DFT results

[r²SCAN+rVV10 and HSE06] GdOBr (#129): electronic permittivity = 4.03, ionic permittivity = 8.17, refractive index = 2.01, birefringence = 0.121, reflectance below the gap = 0.112, electronic polarisability = 7.32 Å³ per formula unit
[r²SCAN+U] Ni₂SrBaO₆ (#187) (remark: has imaginary modes): electronic permittivity = 5.54, refractive index = 2.35, birefringence = 0.695, reflectance below the gap = 0.163, electronic polarisability = 18.1 Å³ per formula unit, highest polar longitudinal frequency = 675 cm-1
[r²SCAN+U and HSE06] VP₂O₇ (#4): electronic permittivity = 3.34, ionic permittivity = 7.61, refractive index = 1.83, birefringence = 0.156, reflectance below the gap = 0.086, electronic polarisability = 13.2 Å³ per formula unit
[HSE] NbBi₂AgO₆ (#14): electronic permittivity = 5.73, refractive index = 2.39, birefringence = 0.118, reflectance below the gap = 0.169, electronic polarisability = 21.5 Å³ per formula unit
[HSE] Dy₂GeO₅ (#15): electronic permittivity = 3.34, refractive index = 1.83, birefringence = 0.023, reflectance below the gap = 0.086, electronic polarisability = 11.7 Å³ per formula unit
[r²SCAN and r²SCAN+rVV10] C₁₂H₁₈BaN₈O₁₀ (#5): electronic permittivity = 2.63, ionic permittivity = 2.13, refractive index = 1.62, birefringence = 0.126, reflectance below the gap = 0.056, electronic polarisability = 38.2 Å³ per formula unit
[HSE] GaCsS₃ (#14): electronic permittivity = 3.79, refractive index = 1.95, birefringence = 0.201, reflectance below the gap = 0.103, electronic polarisability = 16.3 Å³ per formula unit
[HSE] LiNbO3-type ZnPbO₃ (#161): electronic permittivity = 5.53, refractive index = 2.35, birefringence = 0.064, reflectance below the gap = 0.162, electronic polarisability = 8.77 Å³ per formula unit
[r²SCAN and r²SCAN+rVV10] CsSbS₂ (#14): electronic permittivity = 5.21, ionic permittivity = 11.4, refractive index = 2.28, birefringence = 0.427, reflectance below the gap = 0.153, electronic polarisability = 17.9 Å³ per formula unit
[HSE] PtGaO4 (I41md): electronic permittivity = 15.9, refractive index = 3.99, birefringence = 1.101, reflectance below the gap = 0.359, electronic polarisability = 12.4 Å³ per formula unit
[r²SCAN] ZnCa₂BaS₄ (#63) (remark: has imaginary modes): electronic permittivity = 4.80, refractive index = 2.19, birefringence = 0.044, reflectance below the gap = 0.139, electronic polarisability = 25.9 Å³ per formula unit, highest polar longitudinal frequency = 371 cm-1
[r²SCAN+U and HSE06] CrMnF₄ (#14): electronic permittivity = 2.34, ionic permittivity = 4.44, refractive index = 1.53, birefringence = 0.019, reflectance below the gap = 0.044, electronic polarisability = 5.78 Å³ per formula unit
[HSE] AgF2 (Cmce): electronic permittivity = 3.76, refractive index = 1.94, birefringence = 0.509, reflectance below the gap = 0.102, electronic polarisability = 4.78 Å³ per formula unit
[r²SCAN] SrBiO₅As (#2): electronic permittivity = 3.63, ionic permittivity = 8.13, refractive index = 1.90, birefringence = 0.134, reflectance below the gap = 0.097, electronic polarisability = 14.1 Å³ per formula unit
[HSE] pyrochlore Os₂Cd₂O₇: electronic permittivity = 8.21, refractive index = 2.87, birefringence = 0.000, reflectance below the gap = 0.233, electronic polarisability = 22.3 Å³ per formula unit
[HSE] Rh₂Mn₃Se₈ (#12): electronic permittivity = 16.4, refractive index = 4.05, birefringence = 1.607, reflectance below the gap = 0.364, electronic polarisability = 56.5 Å³ per formula unit
[r²SCAN] PtCeBa₂O₆ (#225): electronic permittivity = 6.29, ionic permittivity = 14.6, refractive index = 2.51, birefringence = 0.000, reflectance below the gap = 0.185, electronic polarisability = 22.9 Å³ per formula unit
[HSE] MoMnF₅ (#15): electronic permittivity = 2.40, refractive index = 1.55, birefringence = 0.034, reflectance below the gap = 0.046, electronic polarisability = 7.72 Å³ per formula unit
[r²SCAN] Nb₃LaO₉ (#5): electronic permittivity = 5.26, ionic permittivity = 165, refractive index = 2.29, birefringence = 0.057, reflectance below the gap = 0.154, electronic polarisability = 25.9 Å³ per formula unit
[HSE] TaCuF₆ (#87): electronic permittivity = 2.37, refractive index = 1.54, birefringence = 0.028, reflectance below the gap = 0.045, electronic polarisability = 9.69 Å³ per formula unit
[HSE] V₂Cs₃Cl₉ (#194): electronic permittivity = 3.00, refractive index = 1.73, birefringence = 0.010, reflectance below the gap = 0.072, electronic polarisability = 37.9 Å³ per formula unit
[r²SCAN] RbSF5 (Pnma): electronic permittivity = 2.07, ionic permittivity = 4.50, refractive index = 1.44, birefringence = 0.094, reflectance below the gap = 0.033, electronic polarisability = 7.24 Å³ per formula unit
[HSE] CH₃NH₃AsO₂·H₂O (#4): electronic permittivity = 2.52, refractive index = 1.59, birefringence = 0.103, reflectance below the gap = 0.051, electronic polarisability = 10.3 Å³ per formula unit
[HSE] Al₂GeO₆H₂ (#15): electronic permittivity = 2.89, refractive index = 1.70, birefringence = 0.030, reflectance below the gap = 0.067, electronic polarisability = 9.03 Å³ per formula unit